zinc on the Ru sublattice at the Σ3 (111)[1-10] symmetric tilt grain boundary in RuAl with the CsCl structure, solute coverage of 1.62 nm⁻² by RPBE (remark: not checked against measurements) => E$_{seg}$ at the most stable site vs. the same site type in bulk RuAl (negative if bound) -0.12 eV